Calculated properties

Formula & Symmetry & System & Theory & Bader charge of the Gd atom (defect charge +3) [e] & Bader charge of the Gd atom (defect charge +2) [e] & Bader charge of the Gd atom (defect charge +1) [e] & Bader charge of the Gd atom (defect charge 0) [e] & Bader charge of the Gd atom (defect charge -1) [e] \\
\hline
Si2CN4 & Aea2 & Gd on C's site & r2SCAN meta-GGA & 2.00 & 2.02 & 1.97 & 1.93 & 1.97 \\